Calculated properties

At the r²SCAN level, orthorhombic Pb2ZrTiO6 (Pmm2) ((010)-plane biaxial strain: +2%, cell clamped out of plane) shows a calculated VBM–CBM gap of 2.7 eV.

According to DFT-LDA, orthorhombic Si3GeO8 (Pmmm) (uniaxially strained by +1.5% along [100]) has a calculated VBM–CBM gap of 3.7 eV.

According to HSE06@PBE, cubic Cs2YAgF6 (Fm-3m) ((110) biaxial strain, ε = +4.5%) has a calculated VBM–CBM gap of 5.3 eV.

At the GGA-PBEsol level, 3R-La2Ni7 ((0001) biaxial strain, ε = +1%) shows a calculated VBM–CBM gap of 0.0 eV.